Simulation summary

Calculations on NO adsorbed on the clean MgO(100) surface (molecular adsorbate, areal density 0.71 nm⁻²) with r2SCAN+rVV10 yield a Bader net charge on the adsorbed molecule or its fragments of -0.17 e, an adsorption-induced change in vacuum level, ΔE<sub>vac</sub> of 0.12 eV and an absolute value of the Hirshfeld magnetic moment on the adsorbate of 0.96 μB.